Computed values

SiGe (space group I-4m2, no. 119), cell parameters taken from SiSn / GGA-PBE / N(E) within ~0.2 eV of EF 0.460 states/eV per atom / average electron speed at the Fermi level 11.64 10⁵ m/s
ScHf2Nb (space group Pmm2, no. 25), -1% equibiaxial strain in (001) / GGA-PBEsol / N(E) within ~0.2 eV of EF 0.961 states/eV per atom / average electron speed at the Fermi level 2.861 10⁵ m/s / E_strain 2.454 meV atom⁻¹ / mean in-plane stress σ∥ (positive = tensile) -1.777 GPa
SrCaRu2O6 (space group I-42m, no. 121) / GGA-PBEsol / N(E) within ~0.2 eV of EF 0.571 states/eV per atom / spin polarisation near the Fermi level -22.83 % / largest local magnetic moment (spin contribution) 0.875 μ_B
TiVP2 (space group Imm2, no. 44) / GGA-PBEsol (remark: doubtful: the smearing may have much effect on the result) / N(E) within ~0.2 eV of EF 0.945 states/eV per atom / average electron speed at the Fermi level 1.775 10⁵ m/s / largest local magnetic moment (spin contribution) 0.000 μ_B
Ti2GeO (space group Cmmm, no. 65) / GGA-PBEsol / N(E) within ~0.2 eV of EF 0.360 states/eV per atom / average electron speed at the Fermi level 3.452 10⁵ m/s
Cd3O2Se (space group P-3m1, no. 164) / WC / N(E) within ~0.2 eV of EF 0.140 states/eV per atom
2H-Au, +1% equibiaxial strain in (11-20) / PBEsol+D3 / N(E) within ~0.2 eV of EF 0.311 states/eV per atom
PtNiGe2 (space group Pmc21), -2.4% uniaxial strain along [010] / PBE+SOC / N(E) within ~0.2 eV of EF 0.265 states/eV per atom
MoReS2Se2 (space group P-6m2) / r²SCAN / N(E) within ~0.2 eV of EF 0.332 states/eV per atom / spin polarisation near the Fermi level 59.81 % / largest local magnetic moment (spin contribution) 0.621 μ_B
NbW2CN2 (space group Cm, no. 8), (001)-plane biaxial strain: +1.5%, cell clamped out of plane / WC / N(E) within ~0.2 eV of EF 0.312 states/eV per atom
NiPd (space group P-3m1, no. 164) / DFT-LDA / N(E) within ~0.2 eV of EF 2.052 states/eV per atom / average electron speed at the Fermi level 1.914 10⁵ m/s / spin polarisation near the Fermi level -75.54 % / largest local magnetic moment (spin contribution) 0.795 μ_B
Hf2Ti2VN5 (space group R-3m, no. 166), uniaxial strain ε = -3% along [11-20] / GGA-PBE / N(E) within ~0.2 eV of EF 0.449 states/eV per atom / E_strain 12.24 meV atom⁻¹ / σ_uniaxial (tensile > 0) -12.75 GPa